Calculated properties

- clean, distorted cubic TaN(100) surface, surface Ta atom (bonded to 5 N, and to C of the adsorbate; 0.6 Å below the adsorbate-free surface's top heavy atom; one of 2 alike) beside intact adsorbed thiophene, adsorbed at an areal density of 0.65/nm²: r²SCAN+rVV10 (remark: the thin slab distorts; the surface is metastable, as it has a lower form) shortest Ta–N bond length 2.18 angstrom, maximum bond distance r_max(Ta–N) 2.30 angstrom, distance from surface Ta to the bonded C atom of the adsorbate 2.31 angstrom
- hydroxylated cubic bixbyite In2O3(111) (3.4 bridging OH/nm²), Ta atom (in C8H24N4Ta; bonded to 4 N, and to O of the surface) of the adsorbed product of the step O-H* + Ta(NMe2)5 → O-Ta(NMe2)4* + HNMe2, adsorbed at an areal density of 0.56/nm²: r²SCAN+rVV10 (remark: the product may have lower forms) shortest Ta–N bond length 1.97 angstrom, maximum bond distance r_max(Ta–N) 2.30 angstrom, Ta–O(surf) bond length 1.82 angstrom, height h above the top non-H atom of the adsorbate-free slab 1.8 angstrom
- hydroxyl-covered hexagonal La2O3(0001) bearing 10.0 OH groups per square nanometer, Ta atom (in C12H29N3Ta; bonded to 3 N, and to 2 O of the surface) of the adsorbed product of the step O-H* + Ta(NtBu)(NEt2)3 → O-Ta(NtBu)(NEt2)2* + HNEt2, adsorbed at an areal density of 0.83/nm²: r²SCAN+rVV10 (remark: one of several forms of this termination; the surface is metastable, as it has a lower form; the product may have lower forms) shortest Ta–N bond length 1.81 angstrom, maximum bond distance r_max(Ta–N) 2.09 angstrom, shortest Ta–O bond length to the surface 1.92 angstrom, maximum bond length r_max(Ta–O_surf) 2.23 angstrom, height h above the top non-H atom of the adsorbate-free slab 1.5 angstrom